Computed values

Crystal, Case, Theory, Remark, Result
reaction Mo(C6H6)2* → Mo(cyclo[CCHCHCHCHCH])(C6H6)* + H* on Si-terminated tetragonal MoSi2(112), -, r2SCAN+rVV10//rev-vdW-DF2, "the same calculation in rev-vdW-DF2 missed its lab check; the barrier may be too low, as DFT didn't follow the whole path; the barrier may be far too high, as the top wasn't joined to the reactant; no saddle, as the path falls straight to the products", "energy barrier of the proposed pathway from the adsorbed reactant 0.47 eV; Ea,app along the proposed path (gas-phase reactant as reference) -0.64 eV"
decomposition of surface-bound MoOCl4 to surface-bound MoOCl3 and Cl on Mo(321) with 5.4 coadsorbed Si atoms per nm², 1.11 nm² cell, r2SCAN+rVV10//rev-vdW-DF2, the same calculation in rev-vdW-DF2 missed its lab check on clean surfaces' barriers; it may split as it lands; further bonds break past the saddle, activation energy from the adsorbed reactant 0.15 eV
"ZrO2(001) (monoclinic, clean surface)", "ordered monolayer of the thiol C10H5F17S (R-SH → RS* + H*, R = 1H,1H,2H,2H-perfluorodecyl, H* on a surface anion), 3.73 molecules per nm², 1 per cell", optB88-vdW on rev-vdW-DF2 geometries, not checked against measurements; the surface may rebuild to a lower form, energy of reaction per attached molecule starting from the unfunctionalised substrate and the gas (negative if downhill) -2.61 eV
bixbyite Y2O3, "defect pair of a Zr substitutional on Y and the O self-interstitial, charge +1, on the Y site with 6 O at 2.25 to 2.33 Å, atom: Zr with 7 O at 2.12 to 2.22 Å, part of the defect", r2SCAN ΔSCF, "such values missed their lab check, which had only other elements", Zr 3d core-level binding energy shift relative to substitutional Zr on the Y site in charge state +1 -0.11 eV; Zr 3d initial-state CLS vs. Zr_Y (q = +1) -0.11 eV; final-state relaxation contribution to the Zr 3d BE shift (reference: Zr on the Y sublattice at charge +1) 0.00 eV
β-Si3N4(0001) with surface densities of 6.0 nm⁻² for NH2 and 6.0 nm⁻² for NH, "band of the skeletal bend at CH bonded to two C and Ru (mixed with the skeletal bend at Ru bonded to six C and N; skeletal bend at C bonded to O and Ru; the lower in wavenumber of 2 such; 2 modes per cell) at the reacting site after the step Ru(chd)(CO)3 → Ru(chd)(CO)2* + CO (chd = 1,3-cyclohexadiene), 1.5 nm² cell", DFT-PBEsol, not checked against measurements; the product may have lower forms, "integrated IR absorption intensity per cell, polarised along the surface normal 5.0 km/mol"
the reaction CHCHCHC* + O* → CCHCHC* + OH* on Ir(100), -, r2SCAN+rVV10//rev-vdW-DF2, the same calculation in rev-vdW-DF2 missed its lab check, activation energy Ea (reference: reactants adsorbed separately) 0.75 eV
"amorphous mixed oxide of indium, gallium and zinc in the atomic proportions 1:3:2", "O atom (bonded to 1 In and 2 Ga; 2.73 Å from the defect) at interstitial H (charge -1; as H on metal; nearest metals Zn at 1.8 Å, In at 2.0 Å, Zn at 2.6 Å, Ga at 2.8 Å and Ga at 2.9 Å)", DFT (r2SCAN), such values missed their lab check; a learned potential made the glass; usually not the lowest form at this charge, nuclear quadrupole coupling constant C_Q of ¹⁷O 2.94 MHz; quadrupolar asymmetry parameter ηQ 0.81
Ru(acac)2(CO)2* → Ru(acac)(CO)2* + acac* step on Ru(10-15) with 5.9 CO per 100 Å² preadsorbed, "1.69 nm² cell, acac: acetylacetonate", harmonic transition-state theory on r2SCAN+rVV10//rev-vdW-DF2, "the same calculation in rev-vdW-DF2 missed its lab check on clean surfaces' barriers; any barrier to entering the layer is left out; DFT didn't follow the whole path; may be too fast, as any rise to the separated fragments isn't counted", "log10 of the reactive sticking coefficient at 300 °C, neglecting site blocking by the layer 0.0"